First-principles data

Calculations on Zr$_{2}$Ga$_{3}$ (Fdd2) with r2SCAN+rVV10 yield a B$_{0}$ of 125 GPa.
Calculations on MnPt$_{2}$Se$_{6}$ (P-31m) with r²SCAN yield a B$_{0}$ of 26 GPa.
With r2SCAN+U, we obtain for normal spinel cobalt gallate a B$_{0}$ of 197 GPa.
Calculations on Rb$_{2}$SiS$_{3}$ (C2/m) with r2SCAN+rVV10 yield a B$_{0}$ of 21 GPa.
Calculations on Li$_{5}$VSi$_{2}$O$_{8}$ (P2$_{1}$) with r2SCAN+U yield a B$_{0}$ of 78 GPa.
With r2SCAN+rVV10, we obtain for Ge(SO4)2 (C2/c) a B$_{0}$ of 20 GPa.
With r²SCAN, we obtain for CaMnO2Cl (C2/m) a B$_{0}$ of 72 GPa.
Calculations on Hf$_{3}$ZrN$_{4}$ (Pm-3m) with r²SCAN yield a B$_{0}$ of 278 GPa.
Calculations on RbSrNb2O6 (P4/mmm) with r2SCAN+rVV10 yield a B$_{0}$ of 197 GPa.
Calculations on Zn$_{2}$GeTe$_{4}$ (I-42m) with r²SCAN yield a B$_{0}$ of 32 GPa.
Calculations on Zn$_{2}$SiS$_{4}$ (I-4) with r²SCAN yield a B$_{0}$ of 53 GPa.
Calculations on Ir$_{2}$Si (Pnma) with GGA-PBEsol yield a B$_{0}$ of 309 GPa.